First-principles data

Task: estimate the HSE06 on r²SCAN geometries result for an O atom (neighbours Ga at 1.89 Å (which has 4 O), Zn at 2.00 Å (2 O), Zn at 2.13 Å (4 O), In at 2.21 Å (5 O); 2.5 Å from the defect) at an O vacancy (charge 0; the missing O was bonded to 2 In and 1 Zn; nearest metals Zn at 1.6 Å, In at 1.9 Å, In at 2.5 Å, Ga at 3.0 Å and Ga at 3.5 Å) in low-density amorphous structure of InGaZnO₄ at 4.75 grams per cubic centimetre (remark: such values missed their lab check; a learned potential made the glass).
Answer: ¹⁷O quadrupole coupling constant (C_Q) -3.18 MHz and EFG asymmetry parameter η 0.41

Q: What does r²SCAN with semicore states give for an O atom (bonded to 1 In, 1 Ga and 2 Zn at 1.86 to 2.32 Å) in amorphous phase of In-Ga-Zn-O with 1:3:2 cation stoichiometry (defect-free, melt-quenched sample 7) (remark: such values missed their lab check; a learned potential made the glass)?
A: The ¹⁷O quadrupole coupling constant (C_Q) is -2.19 MHz.

Q: What does HSE06 on r²SCAN geometries give for an O atom (bonded to 3 In and 1 Ga; 3.33 Å from the defect) at an O vacancy holding one H (charge -1; as H on metal; the missing O was bonded to 3 In and 1 Ga; nearest metals Ga at 1.7 Å, In at 1.8 Å, In at 2.5 Å, Ga at 3.6 Å and Ga at 3.7 Å) in amorphous indium gallium oxide with an atomic In:Ga ratio of 1:1 (remark: such values missed their lab check; a learned potential made the glass; metals trap two of the electrons, and in HSE06 such forms are almost never as stable as charge +1)?
A: The ¹⁷O quadrupole coupling constant (C_Q) is -1.42 MHz.

Q: What does r²SCAN with semicore states give for an O atom (bonded to 2 In and 1 Zn at 1.91 to 2.11 Å) in amorphous In-Ga-Zn oxide (In:Ga:Zn = 2:1:1) (defect-free, quenched sample 2) (remark: such values missed their lab check; a learned potential made the glass)?
A: The ¹⁷O quadrupole coupling constant (C_Q) is 4.39 MHz.

Q: What does DFT-r2SCAN give for an O atom (bonded to 3 Ga at 1.84 to 2.03 Å) in amorphous indium gallium oxide with an atomic In:Ga ratio of 1:5 (defect-free, melt-quenched sample 1) (remark: such values missed their lab check; a learned potential made the glass)?
A: The ¹⁷O quadrupole coupling constant (C_Q) is 3.49 MHz and the EFG asymmetry parameter η is 0.49.

Task: estimate the LAK on r²SCAN geometries result for an O atom (bonded to 2 In, 1 Ga and 1 Zn; 3.19 Å from the defect) at an O vacancy (charge +2; the missing O was bonded to 2 In, 1 Ga and 1 Zn; nearest metals Zn at 1.8 Å, Ga at 2.5 Å, In at 2.6 Å, In at 2.7 Å and Zn at 3.5 Å) in amorphous phase of In-Ga-Zn-O with 4:2:3 cation stoichiometry (remark: such values missed their lab check; a learned potential made the glass; the structure isn't a minimum in HSE06).
Answer: ¹⁷O quadrupole coupling constant (C_Q) -1.44 MHz